Calculated properties

Na2LiCa6N3Se3 (C2/m) was studied in r2SCAN meta-GGA, where its E_f equals -1.30 eV atom⁻¹.
GaRu₃C (Pm3̄m) was studied in r²SCAN+rVV10, where its E_f equals 0.06 eV atom⁻¹.
Al₄RhCu (Cmmm) was studied in WC (remark: doubtful: it includes the strain energy of another functional's geometry), where its E_f equals -0.44 eV atom⁻¹.
Within DFT (PBEsol), AgNaCs₂F₆ (Fm3̄m) is found to have an E_f of -2.12 eV atom⁻¹.
CuO (C2/m) was studied in r2SCAN meta-GGA, where its E_f equals -0.64 eV atom⁻¹. When CuO (C2/c) is measured, the formation enthalpy is -156.1 kJ/mol, or -0.80874 eV/atom (from enthalpy of combustion of the metal).
Au5NiP (P4/mmm) was studied in DFT-LDA, where its E_f equals 0.16 eV atom⁻¹.
Within DFT (PBEsol), MoZr₂Cd (P4/mmm) is found to have an E_f of -0.14 eV atom⁻¹.
Ta₃LaO₉ (Pnma) was studied in r2SCAN meta-GGA, where its E_f equals -3.31 eV atom⁻¹.
MnPt₅ (P4/mmm) was studied in HSE06 hybrid DFT (remark: not the ground state), where its E_f equals -0.31 eV atom⁻¹.
TaPtCl₆ (C2/m) was studied in BEEF-vdW (remark: doubtful: it includes the strain energy of another functional's geometry), where its E_f equals -0.96 eV atom⁻¹.
Within PET-OMat-S (machine-learned potential), SnCoZr (P6̄2m) is found to have an E_f of -0.48 eV atom⁻¹.
Within DFT (PBEsol), GaTiO₃ (R3c) is found to have an E_f of -2.37 eV atom⁻¹.
Within r2SCAN meta-GGA, Hf₄BC₃ (Pm3̄m) is found to have an E_f of -0.98 eV atom⁻¹.
Within r2SCAN meta-GGA, Ga₄InP₄Sb (R3m) is found to have an E_f of -0.38 eV atom⁻¹.
Within AM05, CrOF₂ (P4/mmm) (remark: not the ground state) is found to have an E_f of -2.11 eV atom⁻¹.
Mg2Cd2S3Se (C2) was studied in r2SCAN meta-GGA, where its E_f equals -1.19 eV atom⁻¹.